{"formula": "6-atom Pt cluster on hydroxylated monoclinic HfO2(-111), with 2.3 terminal OH and 2.3 bridging OH per nm²", "case": "lowest flat-lying form", "xc": "r2SCAN+rVV10", "remark": "the flat form isn't level", "shortest Pt-Pt bond length in the cluster [Å]": 2.46, "shortest interatomic distance to H in the surface [Å]": 2.00, "Bader charge transfer from the cluster to the support (positive when the cluster loses electrons) [e]": -0.18, "cluster net spin magnetic moment from Hirshfeld analysis [μ_B]": 2.0, "cluster adhesion energy referenced to the unrelaxed gas-phase cluster in its supported shape (positive means bound) [eV]": 7.07}